Computed values

We ran r2SCAN + T-matrix and Boltzmann transport on a Pt_C center in β-carborundum (neutral, 1e20 defects/cm³) (remark: this method missed its lab check) and found that its phonon thermal conductivity degradation (T = 300 K) is 71 % and its defect-induced thermal resistivity at 300 K is 4.8 m K/kW.

When the gas-phase dissociative electron attachment e⁻ + ZnMe2(PMe3) → ZnMe(PMe3)⁻ (as loosely held pieces) + CH3 is calculated with PBE0-D3(BJ)//ωB97X-D3(BJ) (remark: not checked against measurements), the thermochemical threshold E_th(0 K) is 2.39 eV.

When a nearest-neighbor V_Y–N_O pair in cubic yttrium sesquioxide [Ia3̄, cubic] (in its lowest form at each charge) is calculated with DD-r2SCAN (remark: not checked against measurements), the relaxation volume in charge state +2 with the Fermi level at the valence band maximum is 3.0 Å³, the relaxation volume (charge state +2, electron reservoir at the CBM) is 12.3 Å³, the biaxial strain coefficient of the defect formation energy ((001) plane, tensile positive), lowest value over all orientations, charge state +2, Fermi energy at the valence-band edge is -41 meV/%, the largest (most positive) strain derivative of the formation energy among defect orientations, (001) biaxial tension, charge state +2, Fermi level at the valence band maximum is -12 meV/%, the lowest slope of formation energy vs. tensile strain among defect orientations, uniaxial stress along [110], charge +2, Fermi level at the valence band maximum is -42 meV/% and the upper limit over orientations of the formation energy vs. tensile strain slope, uniaxial stress along [110], charge +2, Fermi energy at the valence band edge is 33 meV/%.

When a surface Hf atom (bonded to 6 O, and to S of the adsorbate; 3.3 Å below the adsorbate-free surface's top heavy atom) beside intact adsorbed EtSH on amorphous HfO₂ with 6.7 OH groups/nm² (coverage 0.84 per nm²) is calculated with r2SCAN+rVV10 (remark: one small patch, and a learned potential made the glass), the shortest Hf–O bond is 1.99 Å, the longest Hf–O bond is 2.26 Å and the Hf–S bond length to the adsorbate is 2.97 Å.

When gaseous C4F10 (name: decafluorobutane) is calculated with r2SCAN-D4//ωB97X-D3(BJ) (remark: this method's mean absolute error is over its lab check's limit), the vertical ionization energy is 11.99 eV.

We ran PBEsol + transition-state theory with r2SCAN vibrations on V_Ru–V_Al complex in RuAl (ruthenium monoaluminide) [Pm3̄m, cubic] (remark: the same calculation in r2SCAN missed its lab check on diffusion in compounds; its lowest form is 2 × Ru vacancy plus Ru on Al's site; a lower path may exist; uses lower magnetic states in which it wasn't relaxed; an unusually large prefactor, for which the harmonic approximation is untested) and found that its base-10 logarithm of the defect diffusivity in cm²/s at 300 °C is -21.2.

When the gas-phase dissociative electron attachment e⁻ + MeCN → CH2CN + H⁻ (parent molecule: acetonitrile) is calculated with PBE0-D3(BJ)//ωB97X-D3(BJ) (remark: not checked against measurements), the thermochemical threshold E_th(0 K) is 3.32 eV.

When the dissociation of gaseous RuF(NH₂) into RuF and NH₂ is calculated with PBE0-D3(BJ)//ωB97X-D3(BJ) (remark: not checked against measurements), the BDE at 0 K is 3.37 eV.